Simulation summary

reactant complex (RC) for the ligand-exchange reaction InF3 + SiCl(CH3)3 → InClF2 + SiF(CH3)3 in the gas phase, spin singlet by ωB97X-D3(BJ) => Si-F bond distance (bond that forms during the reaction) 3.47 Å, Si-F MBO (bond formed on reaction) 0.00
reactant complex (RC) of the protolysis SiF$_{2}$(OH)$_{2}$(g) + H$_{2}$O(g) → SiF(OH)$_{3}$(g) + HF(g), singlet by ωB97X-D3(BJ) => Si-F internuclear distance for the bond broken in going from reactants to products 1.59 Å, Si–F Mayer BO (bond cleaved in the reaction) 1.15, H-O internuclear distance for the bond broken in going from reactants to products 0.97 Å, H–O Mayer BO (bond cleaved in the reaction) 0.98, Si-O bond distance (bond that forms during the reaction) 3.43 Å, Si-O MBO (bond formed on reaction) 0.02